{"formula": "zinc-blende CdSe", "xc": "r2SCAN", "density [g/cm³]": 5.52, "cohesive energy [eV/atom]": 2.57, "experimental value": "density = 5.74 g/cm³ (zincblende, 300 K); CdSe (P63mc): cohesive energy = 484 kJ/mol (heats of formation)"}
{"formula": "Ti3MoIr2", "sg": "Cmmm", "xc": "r2SCAN", "density [g/cm³]": 11.54, "energy above competing phases [meV/atom]": -9, "cohesive energy [eV/atom]": 6.45, "states at Fermi level [per eV per atom]": 0.37}
{"formula": "Li7Ni5V6O24", "sg": "P-1", "xc": "r²SCAN+U", "density [g/cm³]": 4.18, "energy above competing phases [meV/atom]": 17, "states at Fermi level [per eV per atom]": 0.14}
{"formula": "Mn2FeReO6", "sg": "P21/c", "xc": "r2SCAN", "density [g/cm³]": 7.13, "energy above competing phases [meV/atom]": 98, "cohesive energy [eV/atom]": 5.32, "states at Fermi level [per eV per atom]": 0.30}
{"formula": "LiZnCl3", "sg": "Cmc21", "xc": "r2SCAN", "density [g/cm³]": 2.64, "energy above competing phases [meV/atom]": 3, "cohesive energy [eV/atom]": 3.04}
{"formula": "NaYMg30O32", "sg": "P4/mmm", "xc": "r2SCAN", "density [g/cm³]": 3.67, "energy above competing phases [meV/atom]": 32, "cohesive energy [eV/atom]": 5.25}
{"formula": "LaMn2B6", "sg": "Immm", "case": "no spin", "xc": "r2SCAN", "density [g/cm³]": 6.22, "cohesive energy [eV/atom]": 5.71, "states at Fermi level [per eV per atom]": 0.659}
{"formula": "Lu2Ni2Al", "sg": "Immm", "xc": "LDA", "density [g/cm³]": 9.95, "energy above competing phases [meV/atom]": -5, "states at Fermi level [per eV per atom]": 0.57}
{"formula": "La8Cu7CrO24", "sg": "Pm-3m", "xc": "r²SCAN+U", "density [g/cm³]": 7.23, "energy above competing phases [meV/atom]": 72, "states at Fermi level [per eV per atom]": 0.07}
{"formula": "LaRhGe3", "sg": "I4mm", "xc": "PBEsol", "density [g/cm³]": 7.87, "energy above competing phases [meV/atom]": -76, "states at Fermi level [per eV per atom]": 0.33}
{"formula": "NaLuTi2O6", "sg": "Pmn21", "xc": "r2SCAN", "density [g/cm³]": 6.01, "energy above competing phases [meV/atom]": 1, "cohesive energy [eV/atom]": 6.48}
{"formula": "Mn4Co11Ge5", "sg": "I4/m", "xc": "r2SCAN", "density [g/cm³]": 8.83, "energy above competing phases [meV/atom]": -8, "cohesive energy [eV/atom]": 4.44, "states at Fermi level [per eV per atom]": 0.21}